* hydrogenated amorphous silicon carbonitride (SiCN:H) with 39% H (modelled as Si36N22C28H54), reaction Si-CH3 + CH3OH → Si-OCH3 + CH4 of one molecule with one Si-CH3 bond, at one 1.86 Å bond picked for a low product, with the attacked Si bonded to 1 H, 2 N and 1 C, and the leaving C to 3 H and 1 Si at angles of 105°, 107° and 120° to the bond: PBE0-D3(BJ) on r²SCAN+rVV10 geometries (remark: barely checked against measurements; the glass is a bond-switching model; probably about 0.2 eV too low, to judge by coupled cluster on molecules) transition-state energy (relative to the free gas and the empty glass) 2.14 eV, activation barrier (from the molecule's lowest state beside the bond) 2.54 eV
* α-PbO<sub>2</sub>-type (TiO<sub>2</sub>)_8 cell with Al occupying 2 and Sb occupying 2 of the Ti positions, lowest arrangement found, stress-free: DFT-LDA (remark: the same calculation in r2SCAN+rVV10 missed its lab check; these methods wrongly put other TiO2 phases below rutile; the α-PbO2-type cell's phonons weren't tested) energy relative to the rutile phase 29.5 meV per formula unit
* a-HfO<sub>2</sub> functionalized with OH at 6.7 groups/nm², Cl atom (bonded to Ta) of intact adsorbed TaCl5, coverage 0.84 per nm²: HSE06 ΔSCF on r²SCAN+rVV10 geometries (remark: its lab check passed, but had no case like this; one small patch, and a learned potential made the glass; a bond of the surface opens) core-level Cl 2p3/2 binding energy (from the vacuum level of the adsorbate-free surface, calibrated to one measured line) 203.79 eV
* Ti-substituted HfO<sub>2</sub> with the tetragonal P42/nmc structure and an Ti cation fraction of 6.25%, clamped to the polar phase's (111) plane at -2% biaxial strain, in its own lowest orientation, one quasi-random Hf30Ti2O64 cell: r²SCAN+rVV10 (remark: the tetragonal cell is distorted, and is tetragonal only on average) mean Bader charge of Ti 2.34 e, mean Bader charge of Hf 2.73 e, mean Bader charge of O -1.35 e
* c-Si, Sc substitutional, charge 0, spin 1/2, about Cs symmetry, nucleus: Si with 3 Si at 2.32 Å and 1 Sc at 2.67 Å, with the most spin: DD-PBE0 on HSE06 geometries (remark: sensitive to the k-mesh) net spin on the atom (in its Voronoi cell) 0.318 electrons
* gaseous RhCl(PF3), name: chloro(trifluorophosphine)rhodium: ωB97X-D3(BJ) (remark: a ground state's spin is unsure) Rh-Cl distance 2.282 Å, Rh-P distance 2.204 Å, Cl-Rh-P angle 179 degrees
* reaction Ru(Me-amd)2(CO)2(g) + 4 NH3(g) → Ru(s) + 8 HCN(g) + 2 CO(g) + 11 H2(g), Me-amd: N,N'-dimethylacetamidinate: ωB97M(2) with measured sublimation enthalpies (remark: the same calculation in ωB97M-V missed its lab check) reaction enthalpy at 298 K 14.01 eV
* amorphous In-Ga-Zn oxide (In:Ga:Zn = 2:1:2), In atom (bonded to 5 O; 3.13 Å from the defect) at interstitial H (charge -1; as a hydroxyl; nearest metals Zn at 2.3 Å, Ga at 2.5 Å, Ga at 2.5 Å, Zn at 2.6 Å and Zn at 2.8 Å): LAK on r²SCAN geometries (remark: such values missed their lab check, which had only other elements; a learned potential made the glass; metals trap two of the electrons, and in HSE06 such forms are almost never as stable as charge +1) quadrupole coupling C_Q of ¹¹⁵In 201 MHz